Q: What does r2SCAN on HSE06 geometries give for a calcium interstitial defect in Si (charge +1, spin 1/2, about C3v symmetry, nucleus: Si with 4 Si at 2.36 Å, 7.07 Å from the atom with the most spin, mean of 3 alike) (remark: probably depends on the cell's size; the isotropic part lacks core polarization)?
A: The ²⁹Si Fermi contact term is -15.2 MHz and the anisotropic HF interaction constant b for ²⁹Si (defined by A∥ = a + 2b) is -0.16 MHz.